rev-vdW-DF2//r2SCAN+rVV10 predicts that the ligand transfer F* + BCl3 → Cl* + BFCl2, which hands Cl to a top Sc atom (originally bonded to 6 F) on hexacoordinate site on the (100) face of ScF3 (surface area of 1.62 nm² per cell) (remark: r2SCAN+rVV10 missed its lab check on barriers) has an activation barrier (from the adsorbed state) of 0.27 eV, a transition-state energy (relative to the separated reactants) of -0.66 eV, a reverse barrier (from the adsorbed products) of 0.82 eV and an overall barrier (largest rise from any state to a later one, desorption included) of 1.05 eV.

r2SCAN gives nitrogen interfacial diffusion at the coincidence-lattice interface of Ru(0001) against Ti-terminated TiN(111) (16:13 coincidence cell, rotation angle 13.9°, TiN strained by 0.3% and 0.3%) (remark: this method missed its lab check; an idealized interface) an energy of the substitutional N above the most stable state of N there of 1.77 eV and an energy of the interstitial N above the most stable state of N there of 0.00 eV.

HSE06 predicts that Pd on In's site in bixbyite In2O3 [Ia-3] (charge 0, spin 1/2, on the In site with 6 O at a mean 2.18 Å, about Ci symmetry, nucleus: O with 1 Pd at 2.06 Å and 3 In at 2.18 to 2.24 Å, 2.06 Å from the atom with the most spin, mean of 2 alike) has an isotropic ¹⁷O hyperfine coupling a of -13.1 MHz, an axial ¹⁷O hyperfine coupling b (A∥ = a + 2b) of -3.00 MHz, a quadrupole coupling eQVzz/h of ¹⁷O of -4.40 MHz, a field-gradient asymmetry η of 0.43, a net spin on the atom (in its Voronoi cell) of 0.014 electrons and a net s spin on the atom (in its PAW sphere) of 0.002 electrons.

RPBE//rev-vdW-DF2 predicts that CH3CH2OH adsorbed on Rh(111) precovered with 1.9 (EtCp) per nm² (1.57 nm² cell) (remark: the same calculation in rev-vdW-DF2 missed its lab check on clean surfaces; the clean surface's cell may differ in width; it binds differently on the clean surface) has a change in adsorption energy from the clean surface (positive if weaker) of 0.05 eV.

r2SCAN+rVV10 on r2SCAN geometries predicts that cleavage fracture on a (100) plane decorated with In_Mo substitutional defects in Mo [Im-3m] (Γ_In = 2.52 nm⁻² (1 per 4 primitive 2D cells), cell charge q = 0, cleaved between atomic planes spaced by 1.58 Å) (remark: not checked against measurements; r2SCAN probably overstates the clean faces' magnetism) has a relaxed work of separation (both faces together) of 6.28 J/m².

optB88-vdW//rev-vdW-DF2 predicts that Si2Cl6 decomposition (Si2Cl6* → 2 SiCl3*) on Si-terminated (111) C54-TiSi2 predosed with 1.7 C6H6 per nm² (in-plane cell area 1.82 nm²) (remark: the same calculation in rev-vdW-DF2 missed its lab check on clean surfaces' barriers; only an estimate, as no saddle converged; the clean surface's cell may differ in width; the clean surface's value is doubtful) has an energy of the transition state less that on the clean surface, both relative to the gas of -0.62 eV.

optB88-vdW//rev-vdW-DF2 gives the reaction ScCp3* → ScCp2* + (Cp)* on Al/Sc-terminated Al3Sc(111) precovered with 2.5 (Cp) per nm² (in-plane cell area 2.03 nm²) (remark: the same calculation in rev-vdW-DF2 missed its lab check on clean surfaces' barriers; the surface itself rearranges; an adsorbed state may be short-lived; only an estimate, as no saddle converged) an activation barrier from the adsorbed reactant of 0.76 eV.

HSE06+D3(BJ) predicts that an O vacancy near the interface of amorphous HfO2 on monolayer MoS2 (2.2 Å inside amorphous HfO2 from interface 2, site coordinated by 3 Hf, Fermi level at the valence band maximum of single-layer MoS2, relative to O2 molecules) (remark: one site in one model; a lower structure may be missing; not checked against measurements) has a formation energy (charge +2) of -0.78 eV.

rev-vdW-DF2 predicts that an ordered monolayer of the carboxylic acid C9H18O2 (R-COOH → RCOO* + H*, R = octyl, H* on a surface anion) on clean wurtzite ZnO(10-10) (remark: not checked against measurements; a small difference, which magnifies errors) has a reaction energy per added molecule (on going from 2.98 to 3.98 per nm², negative if favourable) of -1.8 eV and a reaction energy per added molecule (on going from 3.98 to 4.47 per nm², negative if favourable) of -1.8 eV.

r2SCAN gives an O atom (bonded to 3 Ga; 3.43 Å from the defect) at interstitial H (charge +1; as a hydroxyl; nearest metals Ga at 2.6 Å, Ga at 2.6 Å, Ga at 2.7 Å, Ga at 3.1 Å and In at 3.3 Å) in In-Ga-O in the amorphous phase (In:Ga at. ratio 1:2) (remark: not checked against measurements; a learned potential made the glass; includes a lasting rearrangement of the glass; without the cell's charged background, about 0.2 eV higher per unit of positive charge; with the core hole its sign may differ) an initial-state O 1s binding-energy shift (relative to its element's mean in the defect-free film) of 0.46 eV and an initial-state O 1s binding-energy shift (relative to the same atom without the defect) of 0.51 eV.

RPBE//rev-vdW-DF2 gives the reaction Mo((CH3)3CN)2(N(CH3)2)2* → Mo((CH3)3CN)(N(CH3)2)2* + (CH3)3CN* on Si-terminated tetragonal MoSi2(112) precovered with 4.8 CH3 per nm² (in-plane cell area 1.65 nm²) (remark: the surface itself rearranges; the layer rearranges into a higher form than its reference, and a lower one may exist; getting through the layer probably has a higher barrier; no saddle, and the path may rise further; the reactant is unbound in this method, so this means little) an energy of the proposed path's top above the adsorbed reactant of 8.08 eV.

r2SCAN predicts that interstitial O at the coincidence interface of C54 TiSi2(001) with Ta-terminated WC-type TaN(0001) (solute coverage of one atom per 1.38 nm², surface unit cells matched 7:19, relative rotation 4.2°, -1.2% and -1.8% strain on TaN, a < b < c setting) (remark: this method missed its lab check; an idealized interface, with no sites tried inside the TaN; the host has moments that may be an artifact; may depend strongly on the coverage; the conductor would break within itself first) has a Rice-Wang change in the work of separation per solute atom (negative if embrittling) (solute on the TiSi2 fracture surface) of -0.60 eV and a change in the work of separation per area (solute on the TiSi2 fracture surface) of -0.07 J/m².

r2SCAN+rVV10 gives the reaction Si-C + HCl → Si-Cl + H-C of one molecule with one Si-C bond in amorphous Si40C44H60 (SiC:H, [H] = 42 at.%) (transition state, typical 1.92 Å bond, attacked Si [4 C], leaving C [2 H, 2 Si, 103°, 109° and 120° to the bond]) (remark: the glass is a bond-switching model) a Bader charge of the attacked Si of 2.61 e, a Bader charge of the leaving C of -1.25 e, a Bader charge of the molecule's Cl of -0.65 e and a Bader charge of the transferred H of 0.28 e.

rev-vdW-DF2 gives SiH3SiHSiH3 adsorbed on Ru/Si-terminated CsCl-type RuSi(110) precovered with 2.1 tmm per nm² (0.97 nm² cell, tmm: trimethylenemethane) (remark: the surface itself rearranges; a bond is so stretched that an adsorbate may be little more than its pieces; the layer rearranges into a higher form than its reference, and a lower one may exist) a shortest bond from adsorbate Si to surface Si of 2.45 Å, a shortest bond from adsorbate Si to surface Ru of 2.38 Å, a shortest bond from adsorbate H to surface Ru of 1.66 Å, a longest Si-H bond length within the adsorbate of 1.89 Å and a Si-Si bond length within the adsorbate of 2.46 Å.

r2SCAN ΔSCF on HSE06 geometries gives a Ge atom (bonded to 2 Si at 2.42 to 2.47 Å and 1 Ge at 2.45 Å; 2.1 Å from the defect's centre; 6.4 Å into the Si0.5Ge0.5 from the interface) at a Ge vacancy (charge -1; spin moment 1 μB; 7.8 Å into the Si0.5Ge0.5 from the interface) in a stack of heteroepitaxial Si0.5Ge0.5 on Si(001) constrained to the substrate's in-plane lattice constant (remark: atoms' shifts narrowly missed their lab check; one small model of the interface; the mean of any spin-split line) a core-level Ge 2p binding-energy shift (relative to the mean line inside the Si0.5Ge0.5 without the defect) of -0.82 eV.

r2SCAN + T-matrix and Boltzmann transport gives rhenium substituting for magnesium in MgO (charge state +2, 3 unpaired electrons, free-carrier scattering neglected, defect concentration 1 × 10²⁰ cm⁻³) (remark: this method missed its lab check on dopants that give free carriers; the defect's scattering is probably a little low; leaves out scattering by the defect's spin or reorientation) a reduction of the lattice thermal conductivity at 300 K of 33 % and an added thermal resistivity at 300 K of 9.3 m K/kW.

HSE06 gives the complex formed by nitrogen at an interstitial site and a substitutional tin dopant in Si (total magnetic moment 0 μB for q = +1 and 1 μB for q = 0) (remark: from an extrapolated curve; such barriers missed their lab check, and real ones can be far lower) a classical capture barrier from the configuration-coordinate curves (electron capture at charge +1) of 0.47 eV.

PBEsol on r2SCAN geometries predicts that Os on Si's site in NiSi [Pnma] (remark: not checked against measurements) has a solution energy (against bulk Os and bulk Si) of 3.32 eV.

DD-r2SCAN predicts that an aluminum self-interstitial in α-Al2O3 [R-3c] (μ_tot(q = +1) = 0 μB, μ_tot(q = 0) = 1 μB, q = +1 in a metastable atomic configuration) (remark: a lower electronic state was found; from an extrapolated curve; such barriers missed their lab check, and real ones can be far lower) has a classical capture barrier from the configuration-coordinate curves (electron capture at charge +1) of 0.04 eV and a Marcus capture barrier (electron capture at charge +1) of 0.03 eV.

harmonic transition-state theory on r2SCAN+rVV10//rev-vdW-DF2 gives AlCl3* decomposition to AlCl2* + Cl* over Al/Ni-terminated NiAl(110) with 22.4 atoms/nm² of predeposited nickel (in-plane cell area 0.94 nm²) (remark: the same calculation in rev-vdW-DF2 missed its lab check on clean surfaces' barriers; may include the slab's own magnetism; may be too fast, as any rise to the separated fragments isn't counted) a log10 of the reaction probability per collision from the gas (300 °C) of 0.0.

HSE06 on r2SCAN geometries predicts that the recoil ejection of NH3 from the surface of NH2/NH-covered β-Si3N4(0001) (6.0/6.0 per nm²) after addition of HF at 1.3 per nm² (NH3 kicked as a whole along the outward surface normal, no covalent bonds to the surface, N 0.64 Å below the highest atom, 1.50 nm² cell, 0 K) (remark: not checked against measurements) has a frozen-atom removal energy (to take neutral NH3 far away with every atom frozen) of 0.35 eV.

PBEsol ΔSCF on r2SCAN+rVV10 geometries predicts that an Al atom (bonded to 3 C, and to As of the surface) of intact adsorbed AlEt3 on clean (110)-oriented GaAs surface (coverage = 0.74/nm2) (remark: not checked against measurements; partly dissociated, with a bond stretched by over 18%) has a core-level Al 2p3/2 binding-energy shift (relative to Al bonded to 3 C in gaseous AlEt3) of -0.89 eV.

RPBE//r2SCAN+rVV10 gives the reaction O-Si(SiCl3)Cl2* + H2 → O-SiH(SiCl3)Cl* + HCl (co-reactant's ligand exchange; following O-H* + Si2Cl6 → O-Si(SiCl3)Cl2* + HCl; the grafted Si is bonded to one O of the surface; SiCl3 = trichlorosilyl) on α-cristobalite SiO2(101) surface with 4.9 single silanol groups/nm² (in-plane supercell area of 1.63 nm²) (remark: not checked against measurements) an adsorption energy before reaction (negative if bound) of 0.06 eV, a reaction energy (from the separated reactants to the separated products) of 0.81 eV, a reaction energy (from the separated reactants to the adsorbed products, before desorption) of 0.96 eV and a desorption energy of the gaseous product of -0.15 eV.

LAK with a full core hole on r2SCAN geometries predicts that an O atom (neighbours Ga at 1.85 Å (which has 4 O), Ga at 1.89 Å (4 O), Zn at 2.03 Å (4 O); 2.53 Å from the defect) at an O vacancy (charge +2; the missing O was bonded to 1 In, 1 Ga and 1 Zn; nearest metals Zn at 2.4 Å, In at 2.5 Å, Ga at 2.7 Å, Zn at 3.0 Å and In at 3.2 Å) in InGaZnO4 (amorphous, low density, 5.53 g/cm³) (remark: such values missed their lab check; a learned potential made the glass) has a shift of the onset of the O K-edge absorption (relative to the same atom without the defect) of 0.06 eV and a shift of the centroid of the O K-edge absorption (relative to the same atom without the defect) of -0.23 eV.

rev-vdW-DF2 gives the HCl(a) → Cl(a) + H(a) step on a tetragonal WSi2(112) slab with Si termination and a pre-existing N adlayer of 7.2 atoms per nm² (in-plane cell area 1.24 nm²) (remark: this method missed its lab check on clean surfaces' barriers; the saddle has no imaginary mode on a rigid slab; the surface itself rearranges) an energy of the transition state less that on the clean surface, both relative to the gas of -0.13 eV.

r2SCAN+rVV10 on rev-vdW-DF2 geometries gives an ordered monolayer of the thiol C6HF5S (R-SH → RS* + ½ H2, R = pentafluorophenyl) on clean nickel (111) surface (3.21 molecules/nm², 2 per cell) (remark: not checked against measurements; uncertain by about 0.2 μB) a change in the ferromagnetic slab's spin moment on coating of -0.6 μB per molecule.

HISS gives interstitial hydrogen in amorphous indium tin oxide (In:Sn = 5:1) (remark: a learned potential made the glass; not checked against measurements) a standard deviation over sites of the lowest single-hop barrier (charge +1, the proton moves to another O) of 0.20 eV.

DD-r2SCAN predicts that the complex formed by germanium substituting for gallium and beryllium substituting for gallium in GaN (lowest-energy structure taken separately for each charge) (remark: not checked against measurements) has a relaxation volume (charge 0) of -8.0 Å³, a slope of the formation energy with tensile biaxial strain in the (001) plane (charge 0) of 171 meV/%, a slope of the formation energy with tensile strain under uniaxial stress along [100] (charge 0, minimum over orientations) of 56 meV/% and a slope of the formation energy with tensile strain under uniaxial stress along [100] (charge 0, maximum over orientations) of 58 meV/%.

HSE06 predicts that zirconium substituting for gallium in ordered Ga0.25Al0.75P [P-43m] (alloy with ordered site occupancies) (remark: this method missed its lab check on levels) has a zero phonon line (hole capture at charge 0) of 1.68 eV, a relaxation energy (hole capture at charge 0) of 0.13 eV, an emission peak if radiative (hole capture at charge 0) of 1.55 eV and an emission width at 300 K (hole capture at charge 0) of 0.19 eV.

r2SCAN+rVV10//rev-vdW-DF2 gives the surface reaction O3_ads → O2_ads + O_ads on Ru(0001) with 5.9 × 10¹⁴ cm⁻² of preadsorbed Cl (in-plane cell area 1.02 nm²) (remark: not checked against measurements; an adsorbed state may be short-lived; it may split as it lands) a reaction energy (each species adsorbed separately) of -3.07 eV.

r2SCAN gives Mg substituting for Al at the coincidence interface of Al-terminated θ-CuAl2(001) with TiN(001) (most stable site, solute coverage 1 atom per 0.72 nm², 1:4 coincidence cell, 0° rotation, TiN strained 0.3% and 0.3%) (remark: an idealized interface, with no sites tried inside the TiN) a shortest Mg-N distance from the solute of 2.12 Å, a shortest Mg-Cu distance from the solute of 2.51 Å, a shortest Mg-Al distance from the solute of 2.79 Å, a Bader charge of the Mg solute of 1.57 e and a Voronoi volume of the Mg solute of 16.5 Å³.

ωB97M-V//r2SCAN+rVV10 gives the reaction C2H5* + H* → C2H6(g) (recombinative desorption) at two bonded surface atoms (Al-C2H5 and Sb-H) on otherwise bare AlSb(110) (A = 1.61 nm² per surface cell) (remark: not checked against measurements) a reaction energy (to the separated products) of -0.01 eV, a reaction energy (to the adsorbed products, before desorption) of -0.35 eV and a desorption energy of the gaseous product of 0.34 eV.